Compound, System, Functional, Remark, "mid-film polar off-centering as a proportion of bulk, measured along the bulk off-centering direction [%]", Magnitude of the in-plane cation–anion polar displacement at the film center [Å], "u_cation − u_anion at the slab center, projected on the normal pointing to the positive face [Å]"
"substrate-free Hf₀.₅Zr₀.₅O₂ film with a thickness of 8 cation layers, cut parallel to the (011) plane of the polar Pca21 crystal", "polar c axis, layer-by-layer Hf/Zr ordering, coverage of 1 H₂O on each face with 1 H⁺ relocated from the positive to the negative face, both per 37 Å²", r2SCAN+rVV10, not checked against measurements, 106, 0.216, 0.219
"substrate-free ZrO₂ film with a thickness of 8 cation layers, cut parallel to the (101) plane of the polar Pca21 crystal", "polarized along c, with OH⁻ and H⁺ bound to the positive and negative surfaces respectively, each at a coverage of 1 per 37 Å²", r2SCAN+rVV10, not checked against measurements, 112, 0.224, 0.234
"substrate-free HfO₂ film with a thickness of 6 cation layers, cut parallel to the (111) plane of the polar Pca21 crystal", "without surface passivation, polar axis along [001]", r2SCAN+rVV10, not checked against measurements, 75, 0.220, 0.065